Computed values

ordered AgGa0.5Al0.5SeS in C2, no. 5
functional: r2SCAN
density: 4.84 g/cm³
energy above competing phases: 25 meV/atom
cohesive energy: 3.59 eV/atom

LaCoNi4 in Cmmm, no. 65
functional: r2SCAN
density: 8.42 g/cm³
energy above competing phases: 35 meV/atom
cohesive energy: 4.72 eV/atom
states at Fermi level: 0.75 per eV per atom

Co2FeSi in Fm-3m, no. 225
functional: r2SCAN
density: 7.63 g/cm³
energy above competing phases: -43 meV/atom
cohesive energy: 5.11 eV/atom

Sr3Nb4O12 in Im-3m, no. 229
functional: r2SCAN
density: 5.36 g/cm³
energy above competing phases: 3 meV/atom
cohesive energy: 6.56 eV/atom
states at Fermi level: 0.19 per eV per atom